Calculated properties

Ti5Si3 (pentatitanium trisilicide) (space group P63/mcm), migration of the chlorine interstitial, in the slowest direction, within the (001) plane by PBEsol + harmonic transition-state theory on rescaled r2SCAN geometries and vibrations (remark: not checked against measurements; one saddle of the network is mostly a move of host atoms, with an assumed prefactor) -> base-10 logarithm of the diffusivity D (m²/s) at 100 °C -91.8, base-10 logarithm of the diffusivity D (m²/s) at 400 °C -53.1, base-10 logarithm of the diffusivity D (m²/s) at 800 °C -35.2, apparent activation energy of the diffusion coefficient at 400 °C 6.43 eV, log₁₀ of the diffusivity prefactor in m²/s at 400 °C -5.0
MgO/ZnO superlattice (rock salt, (111) orientation), 3 and 1 cation planes in turn, stress-free by PBEsol (remark: not checked against measurements) -> ΔE vs. 0.75 rocksalt MgO + 0.25 wurtzite ZnO 53.4 meV per formula unit
amorphous In-Ga-Zn oxide (In:Ga:Zn = 2:1:3), O atom (neighbours Zn at 2.00 Å (which has 4 O), In at 2.09 Å (5 O), In at 2.10 Å (5 O), Zn at 2.14 Å (5 O)), defect-free, quenched sample 7, 1 eV broadening, energy scale calibrated to ZnO's measured peak by LAK with a full core hole on r2SCAN geometries (remark: not checked against measurements; a learned potential made the glass) -> O K-edge absorption cross section at the 1st of 3 peaks 0.83 Mb, cross section at the 2nd of 3 maxima in the O K-edge NEXAFS 0.82 Mb, σ_peak (O K-edge XAS, peak 3 of 3) 0.52 Mb
splitting of surface-bound WOCl4 into adsorbed WCl4 and one oxygen adatom on the silicon-terminated (112) face of tetragonal WSi2 precovered with 18.5 tungsten atoms per square nanometer, 1.24 nm² cell by optB88-vdW//rev-vdW-DF2 (remark: the same calculation in rev-vdW-DF2 missed its lab check on clean surfaces' barriers; an adsorbed state may be short-lived; it may split as it lands; the barrier may be far too high, as the path may not begin at the reactant's lowest pose; the saddle has no imaginary mode on a rigid slab; the layer is metastable; further bonds break past the saddle) -> activation energy from the adsorbed reactant 0.64 eV
orthorhombic Hf0.5Zr0.5O2 sandwiched between W(001) electrodes with 6.0 additional O atoms/nm², W atom (bonded to 1 H at 1.86 Å and 10 W at 2.69 to 3.28 Å; bonded to the added H; 3.1 Å into the electrode from the electrode's outer plane that the polarization points towards) at interstitial H (3.1 Å into the electrode from the electrode's outer plane that the polarization points away from) in a stack by r2SCAN ΔSCF (remark: atoms' shifts narrowly missed their lab check; one small model of the interface; the stack has a lower, rebuilt form) -> defect-induced shift in the W 4f binding energy of the same atom 0.12 eV
acidic Hf–N hydrolysis of Hf(OH)3-NHHf(OH)3 (oxidized Hf nitride surface cluster) with H3O⁺(aq), 3 further explicit waters, etchant at 1 mol/L, hydrolysis by ωB97M-V/SMD//B3LYP-D4 (remark: this method missed its lab check; the vibrations don't confirm a saddle; the metal has fewer neighbors than in many solids, so may react far more easily than its film; the metal may hold too few waters; ωB97M-V's barriers on metals are below measured ones; forms with a further bridge, which can be much lower, were left out) -> Gibbs free energy of activation ΔG‡ at 25 °C for the greatest climb from the reactants or any previously reached minimum 54.9 kJ mol⁻¹, lg(k/s⁻¹) per bond from Eyring theory at 25 °C and c(etchant) = 1 mol/L 3.2
(101) face of alpha-cristobalite SiO2 carrying 4.9 hydroxyls per square nanometre as single silanols, C atom (in C7H14HfN3; bonded to 3 H and N; one of 2 alike) of the adsorbed product of the step O-Hf(C5H5)(NMe2)2* + N2H4 → O-Hf(C5H5)(NMe2)(NHNH2)* + HNMe2 (earlier: HfCp(NMe2)3 binds at O-H and loses NMe2 as HNMe2), coverage 0.61 per nm² by r2SCAN ΔSCF on r2SCAN+rVV10 geometries (remark: not checked against measurements; the product may have lower forms) -> BE(C 1s) − BE(C 1s of C bound to 3 H and one N in gas-phase HfCp(NMe2)3) 0.39 eV, initial-state C 1s binding-energy shift vs. C bound to 3 H and N in gas-phase CpHf(NMe2)3 0.92 eV, C 1s binding energy shift due to final-state effects (reference: C attached to 3 H and one N in an isolated CpHf(NMe2)3 molecule) -0.53 eV
In2O3 (amorphous), In atom (bonded to 6 O; 2.61 Å from the defect) at interstitial H (charge +1; as a hydroxyl; nearest metals In at 2.6 Å, In at 2.6 Å, In at 2.6 Å, In at 2.7 Å and In at 2.8 Å) by r2SCAN (remark: such values missed their lab check, which had only other elements; a learned potential made the glass) -> C_Q(¹¹⁵In) 157 MHz, η (EFG) 0.38
near-interfacial N_i defect in a SiO2/Si3N4 stack, 5.9 Å into the amorphous Si3N4 from interface 1, bonded to 3 Si at charge +1, bonded to 3 Si at charge -1 by r2SCAN (remark: one site in one model; shallow levels aren't counted; the defect moves or rebonds away from this site) -> lowest-formation-energy charge state with the Fermi level at the valence band edge of amorphous Si3N4 1 e, stable charge q with the Fermi energy at the amorphous Si3N4 conduction-band edge -1 e
oxygen interstitial close to the amorphous HfO2/amorphous SiO2 interface, 3.4 Å into the amorphous HfO2 from interface 2, bonded to 2 O at charge +2, bonded to 4 Hf at charge -2, Fermi level at the VBM of amorphous HfO2, against O2 molecules by HISS (remark: one site in one model; not converged with the cell's size; its depth differs with its charge; not checked against measurements) -> formation energy (q = +2) -1.40 eV
WO3 (tungstic oxide) (space group P21/c), interstitial iron atom (Fe_i) by r2SCAN (remark: a lower state may be missing) -> local magnetic moment on the Fe atom in charge state +3, within its PAW sphere 4.09 Bohr magnetons, local magnetic moment on the Fe atom in charge state +2, within its PAW sphere 3.73 Bohr magnetons
InP (space group F-43m), P vacancy at the In core of the 30° Shockley partial, Burgers vector 1/6⟨112⟩, line along ⟨110⟩, glide plane (111), core structure: glide set, with its core atoms paired along the line, one defect per 16.7 Å of line by HSE06 on r2SCAN geometries (remark: the same calculation in r2SCAN missed its lab check in Si; the core shifts or is rebuilt, so it depends on the defects' spacing; includes the potential of a charged line, which depends on the cell) -> defect–dislocation binding energy for q = +1, positive for attraction 1.03 eV, defect–dislocation binding energy for q = -1, positive for attraction 1.04 eV
zinc-blende GaP (space group F-43m), Zn on Ga's site next to interstitial H, in its lowest form at each charge by r2SCAN (remark: the pair may not be bound; not checked against measurements) -> (0/2−) transition level above the valence band 1.67 eV, pressure derivative of the (0/-2) level position above the valence-band maximum -20 meV/GPa, ∂(E_CBM − ε(0/-2))/∂P 1 meV/GPa
H/Si(111) at 1 ML on top Si sites, with an excess of 3.5 H per nm², recoil ejection of H from the surface, kick along the outward normal to the H atom, which has 1 H-Si bond to the surface and is outermost, 1.15 nm² cell at 0 K by PBEsol on r2SCAN geometries (remark: the same calculation in r2SCAN missed its lab check on differences between elements' cohesive energies) -> energy to remove a neutral H atom to infinity without relaxation 3.65 eV
reaction ScCp2Cl* → ScCpCl* + (Cp)* on Al/Sc-terminated Al3Sc(111) precovered with 10.3 Sc per nm², 2.03 nm² cell by RPBE//rev-vdW-DF2 (remark: the program warned about an electronic state; DFT didn't follow the whole path) -> apparent activation energy relative to the gas-phase reactant -0.66 eV
the reaction 3 NiCp(NO)(g) + AlCl3(g) + 21/2 H2(g) → Ni3Al(s) + 3 CpH(g) + 3 HCl(g) + 3 NH3(g) + 3 H2O(g) by CCSD(T) with measured sublimation enthalpies and rev-vdW-DF2's formation energy of the solid -> reaction enthalpy at 298 K -7.96 eV